DFT results

gas-phase electron-impact dissociative ionization InOCl + e⁻ → InO⁺ (weakly bound complex) + Cl + 2e⁻ | ωB97M-V//ωB97X-D3(BJ) (remark: not checked against measurements) | 0 K thermochemical threshold energy 12.01 eV
the gas-phase dissociative ionization e⁻ + PtCl4 → PtCl3 + Cl⁺ + 2 e⁻ | PBE0-D3(BJ)//ωB97X-D3(BJ) (remark: not checked against measurements) | 0 K thermochemical threshold energy 14.92 eV
electron-induced dipolar dissociation of gaseous Ni(O)H into O⁻ and NiH⁺ | r²SCAN-D4//ωB97X-D3(BJ) (remark: not checked against measurements; a ground state's spin is unsure) | 0 K thermochemical threshold energy 10.58 eV
dissociative ionization of gaseous ZrCl2(OH) into ZrCl(OH) + Cl⁺ + 2 e⁻ by electron impact | PBE0-D3(BJ)//ωB97X-D3(BJ) (remark: not checked against measurements; a ground state's spin is unsure) | 0 K thermochemical threshold energy 18.27 eV